r²SCAN gives orthorhombic AlInAsSb (Pmm2) (+2.4% uniaxial deformation along [010], cell otherwise fixed) a lowest zone-center optical phonon frequency (negative if imaginary) of 38.84 cm⁻¹. MACE-MPA-0 (machine-learned potential) predicts that trigonal NbHf2C3 (P-3m1) (-0.8% [0001] uniaxial strain) has a lowest zone-center optical phonon frequency (negative if imaginary) of 118.3 cm⁻¹. r2SCAN+D4 gives tetragonal SrBaSbF (P4/nmm) a lowest zone-center optical phonon frequency (negative if imaginary) of 33.06 cm⁻¹. HSE predicts that triclinic Hg2Zn2SeS3 (P1) has a lowest zone-center optical phonon frequency (negative if imaginary) of 26.66 cm⁻¹. MACE-MPA-0 (machine-learned potential) gives rhombohedral SiGe3 (R3m) ((0001) biaxial strain, ε_∥ = +3%, ε_⊥ = 0) a lowest zone-center optical phonon frequency (negative if imaginary) of 57.66 cm⁻¹. r2SCAN+D3(BJ)-ATM predicts that hexagonal Ca2NI (P63/mmc) ((10-10) biaxial strain, ε = +3%) has a lowest zone-center optical phonon frequency (negative if imaginary) of 46.90 cm⁻¹, an average ε_∞ of 5.099 and a long-wavelength index of refraction (isotropic average) of 2.258. GGA-PBEsol predicts that orthorhombic Au4LaCa (Imm2) has a lowest zone-center optical phonon frequency (negative if imaginary) of 42.64 cm⁻¹. SevenNet-0 (machine-learned potential) predicts that Fe2IrZn (P4/mmm) has a lowest zone-center optical phonon frequency (negative if imaginary) of 51.67 cm⁻¹. GGA-PBEsol predicts that trigonal Sc2O2S (P-3m1) (-3% [0001] uniaxial strain) has a lowest zone-center optical phonon frequency (negative if imaginary) of 200.4 cm⁻¹, a mean κ_lat (T = 300 K) of 17.20 W m-1 K-1, an in-plane (⊥ c) lattice thermal conductivity at 300 K of 18.44 W m-1 K-1, a c-axis lattice thermal conductivity at 300 K of 14.73 W m-1 K-1 and an average κ_L at 300 K (isotopically pure) of 17.34 W m-1 K-1. r²SCAN gives BaPdZn2Ge (Imm2) (at 2 GPa) a lowest zone-center optical phonon frequency (negative if imaginary) of -34.74 cm⁻¹. r²SCAN predicts that rhombohedral AgKF2 (R-3m) has a lowest zone-center optical phonon frequency (negative if imaginary) of 85.83 cm⁻¹, an average ε_∞ of 2.470, a long-wavelength index of refraction (isotropic average) of 1.572 and a birefringence n_∥ − n_⊥ relative to the optic axis of -0.068. GGA-PBEsol gives hexagonal Ta2SiB (P63/mmc) a lowest zone-center optical phonon frequency (negative if imaginary) of 84.42 cm⁻¹, a ρ_ab (phonon-limited, 300 K) of 24.51 uOhm cm, a c-axis electron-phonon resistivity at 300 K of 8.920 uOhm cm, an electron-phonon coupling constant λ of 0.351 and an electron mean free path at 300 K of 8.355 nm. r²SCAN predicts that trigonal In2Ga4P3Bi3 (P3m1) has a lowest zone-center optical phonon frequency (negative if imaginary) of 20.31 cm⁻¹. HSE gives MgHgZn2Se4 (P-4m2) (-3% biaxial strain in the (001) plane) a lowest zone-center optical phonon frequency (negative if imaginary) of 28.65 cm⁻¹. rVV10 gives linzhiite (FeSi2) a lowest zone-center optical phonon frequency (negative if imaginary) of 224.7 cm⁻¹. GGA-PBEsol gives V4SiSnC2 (P-6m2) (on the lattice of V4GaSnC2) a lowest zone-center optical phonon frequency (negative if imaginary) of 79.67 cm⁻¹. SevenNet-l3i5 (machine-learned potential) gives tetragonal WCdBa2O6 (I4/m) (pressure: 6 GPa) a lowest zone-center optical phonon frequency (negative if imaginary) of 34.57 cm⁻¹. SevenNet-l3i5 (machine-learned potential) predicts that hexagonal CuTi2C (P63/mmc) has a lowest zone-center optical phonon frequency (negative if imaginary) of 78.61 cm⁻¹. GGA-PBEsol predicts that rhombohedral GaIn3PSb3 (R3m) (pressure: 2 GPa) has a lowest zone-center optical phonon frequency (negative if imaginary) of 25.14 cm⁻¹. r²SCAN gives hexagonal LaSeF (P63mc) a lowest zone-center optical phonon frequency (negative if imaginary) of 28.68 cm⁻¹, an average ε_∞ of 4.666, a long-wavelength index of refraction (isotropic average) of 2.160 and a birefringence n_∥ − n_⊥ relative to the optic axis of 0.131. r²SCAN predicts that monoclinic Ba2P2O7 (C2/m) has a lowest zone-center optical phonon frequency (negative if imaginary) of -58.54 cm⁻¹, an average ε_∞ of 2.645 and a long-wavelength index of refraction (isotropic average) of 1.627. PET-OMat-S (machine-learned potential) gives Cd4SSe2Te (R3m) a lowest zone-center optical phonon frequency (negative if imaginary) of 23.32 cm⁻¹. GGA-PBEsol gives tetragonal RuSrO3 (I4/mcm) ((110) biaxial strain, ε_∥ = +1%, ε_⊥ = 0) a lowest zone-center optical phonon frequency (negative if imaginary) of -81.86 cm⁻¹. MACE-MPA-0 (machine-learned potential) predicts that tetragonal Mg2TaTi (P4/mmm) has a lowest zone-center optical phonon frequency (negative if imaginary) of 86.81 cm⁻¹.